DFT results

r2SCAN run on Cs2KRbAs6 (Fmm2, #42) finished: hole effective mass (harmonic mean over directions) = 0.555 m_e
r2SCAN run on Sr2MgS3 (P-3m1, #164), neutral Cu interstitial (Cu_i), 24-atom cell finished: maximum atomic displacement in the host lattice = 0.633 angstrom